Relaxed structures from a DFT study of the gas-phase ligand exchange SiBr4 + In(CH3)3 → SiBr3CH3 + In(CH3)2Br

They can include metastable forms and fragments. Learned potentials proposed many of the starting structures.

The products' complex (4 Br, 3 C, 9 H, 1 In and 1 Si atoms, singlet), relaxed in ωB97X-D3(BJ):
18
pbc="F F F"
Br -1.297 1.12 -0.314
Si 0.261 1.57 -1.857
Br -0.775 2.743 -3.396
Br 2.118 -0.528 1.106
Br 0.905 -0.328 -2.72
In -0.283 -1.288 1.1
C -0.648 -2.739 -0.415
H -1.302 -2.318 -1.193
H -1.139 -3.629 0.008
H 0.303 -3.037 -0.877
C -1.251 -0.646 2.885
H -0.895 0.36 3.146
H -1 -1.326 3.713
H -2.345 -0.626 2.771
C 1.631 2.525 -1.101
H 1.241 3.464 -0.68
H 2.381 2.758 -1.872
H 2.095 1.925 -0.304
